Within PBE, CoNiGeSi in Pm (1 + 1 superlattice) is found to have a volume of 12.7 Å³ per atom.
Cd$_2$SrAs$_2$ in P$\bar{3}$m1 was studied in PBE, where its volume equals 26.5 Å³ per atom.
MoWS$_2$Te$_2$ in P3m1 was studied in r2SCAN+rVV10, where its volume equals 21.4 Å³ per atom.
Within PBE, SnZrS$_2$Se$_2$ in P222$_1$ (2/2 superlattice) is found to have a volume of 33.7 Å³ per atom.